First-principles data

Compound & Space group & Case & Theory & Remark & Result \\
\hline
Li2HgGeO4 & Pmn21 & interstitial H & a hydrogen-like model (on r2SCAN's band mass) & a hydrogen-like estimate & position of the defect's donor level below E$_{CBM}$ 0.05 eV; ionization energy of the deepest defect level, measured from the nearer band edge 0.05 eV \\
tetragonal MgZnO$_{2}$ & P4/mmm, no. 123 & H interstitial ($\mathrm{H_{i}}$) & a hydrogen-like model (on r2SCAN's band mass) & a hydrogen-like estimate & position of the defect's donor level below E$_{CBM}$ 0.01 eV; ionization energy of the deepest defect level, measured from the nearer band edge 0.01 eV \\
tetragonal Ag$_{3}$TaTe$_{4}$ & I-42m, no. 121 & H interstitial ($\mathrm{H_{i}}$) & r2SCAN, against HSE06's band edges & - & position of the defect's donor level below E$_{CBM}$ 0.52 eV; ionization energy of the deepest defect level, measured from the nearer band edge 0.45 eV; acceptor transition level relative to the valence band maximum 0.45 eV; ΔE$_{form}$(H_i, q = +1) at the VBM 1.10 eV \\
tetragonal MgPtMoO$_{6}$ & P-42$_{1}$m, no. 113 & K interstitial ($\mathrm{K_{i}}$) & r2SCAN, against HSE06's band edges & - & position of the defect's donor level below E$_{CBM}$ 0.45 eV; ionization energy of the deepest defect level, measured from the nearer band edge 0.45 eV \\
ScZrRh2SbTe & P-4m2 & interstitial H & r2SCAN+rVV10, against HSE06's band edges & - & position of the defect's donor level below E$_{CBM}$ 0.66 eV; acceptor transition level relative to the valence band maximum 0.63 eV; ionization energy of the deepest defect level, measured from the nearer band edge 0.63 eV; ΔE$_{form}$(H_i, q = +1) at the VBM 1.20 eV \\
orthorhombic lead zirconate (PbZrO$_{3}$) & Pbam, no. 55 & N substitutional on O ($\mathrm{N_{O}}$) & r2SCAN, against HSE06's band edges & - & position of the defect's donor level below E$_{CBM}$ 2.73 eV; acceptor transition level relative to the valence band maximum 1.12 eV; deepest-level depth for N 1.12 eV \\
orthorhombic Cs$_{3}$TaO$_{4}$ & Pnma, no. 62 & H interstitial ($\mathrm{H_{i}}$) & r2SCAN, against HSE06's band edges & - & position of the defect's donor level below E$_{CBM}$ 1.48 eV; acceptor transition level relative to the valence band maximum 3.68 eV; ionization energy of the deepest defect level, measured from the nearer band edge 1.48 eV; formation energy of H_i⁺ at the VBM relative to H$_{2}$ gas -2.23 eV \\
orthorhombic SiB$_{2}$O$_{5}$ & P2$_{1}$2$_{1}$2$_{1}$, no. 19 & Cu interstitial ($\mathrm{Cu_{i}}$) & r2SCAN, against HSE06's band edges & - & position of the defect's donor level below E$_{CBM}$ 2.10 eV; acceptor transition level relative to the valence band maximum 6.75 eV; ionization energy of the deepest defect level, measured from the nearer band edge 2.10 eV \\